Na4LiI5 in R-3m, -2% biaxial strain in the (11-20) plane / DFT-HSE06 / calculated smallest direct gap: 4.674 eV / energy relative to the unstrained cell: 2.290 meV/atom / mean in-plane stress, positive in tension: -0.638 GPa
Sc3GaAl3N7 in R3m / DFT-PBEsol / calculated smallest direct gap: 1.840 eV
thoreaulite (Ta2SnO6), at 20 GPa / RS-DDH / calculated smallest direct gap: 2.399 eV
Cu2CdSiTe4 in Ama2 / TASK / calculated smallest direct gap: 0.886 eV
Sc2ZnGeO5 in P3m1 / B3PW91 / calculated smallest direct gap: 3.642 eV / median energy of the optical transitions: 7.969 eV
Cd4Hf3SnO12 in P-1 / DFT-PBEsol / calculated smallest direct gap: 2.140 eV
C40 CrSi2 in P6222, -1% uniaxial strain along [11-20] / DFT-HSE06 / calculated smallest direct gap: 1.663 eV / energy relative to the unstrained cell: 1.673 meV/atom / uniaxial stress, positive in tension: -4.540 GPa [experiment: unstrained CrSi2 (P6222): smallest direct gap 0.67 eV (optical absorption)]
GeGaBiSe in P3m1, on the lattice of GeGaSbSe / revPBE0 / calculated smallest direct gap: 0.945 eV